Computed values

A neutral Te vacancy (site 2 of 3) in Mo2STe3 (space group P3m1) (24-atom cell) was studied in DFT-PBEsol, where its calculated HOMO-LUMO gap equals 0.152 eV.
triclinic Mg₇NaC₁₂ (space group P1̄) (two solute atoms far from each other) was studied in DFT-HSE06 (remark: doubtful: the run may have ended in a false, metastable or unconverged electronic or spin state), where its calculated HOMO-LUMO gap equals 0.000 eV.
triclinic Sn₂Pb₈S₅Se₅ (space group P1̄) was studied in MS0, where its calculated HOMO-LUMO gap equals 0.189 eV.
Ge at the Ga position (site 1 of 2) in orthorhombic AlGa₃N₂P₂ (space group Amm2) (1 in every 18 substituted) was studied in DFT-HSE06, where its calculated HOMO-LUMO gap equals 0.000 eV.
Neutral Sb on the Ge site (6-fold site) in monoclinic GeBiSbTe₄ (space group P2) (28-atom host supercell) was studied in AM05, where its calculated HOMO-LUMO gap equals 0.000 eV.
Within DFT-PBEsol, Sn at the As position in chalcopyrite MgSiAs₂ (5% Sn doping) is found to have a calculated HOMO-LUMO gap of 0.038 eV.
Within AM05, Sn at the In position (site 3 of 3) in orthorhombic AlInPSb (space group Pmm2) (1 in every 6 substituted) is found to have a calculated HOMO-LUMO gap of 0.000 eV.
Within HSE06+D3(BJ), orthorhombic WCl₃Br (space group Immm) is found to have a calculated HOMO-LUMO gap of 1.105 eV.
tetragonal Ga₂In₂PAs₃ (space group P4̄m2) was studied in DFT-PBEsol, where its calculated HOMO-LUMO gap equals 0.107 eV.
O at the N position (site 1 of 2) in monoclinic Al₆N₂P₃As (space group Cm) (1 in every 6 substituted) was studied in DFT-HSE06, where its calculated HOMO-LUMO gap equals 0.527 eV, its total magnetic moment per cell equals 1 Bohr magnetons and its maximum atom-resolved spin moment equals 0.099 Bohr magnetons.
Fe at the Sn position (site 2 of 4) in trigonal Sn₄HfS₂Se₈ (space group P3m1) (1 in every 12 substituted) was studied in DFT-HSE06 (remark: doubtful: the run may have ended in a false, metastable or unconverged electronic or spin state), where its calculated HOMO-LUMO gap equals 0.000 eV.
monoclinic Pb₅Mg₂S₇ (space group C2/m) was studied in vdW-DF3-opt1, where its calculated HOMO-LUMO gap equals 0.168 eV.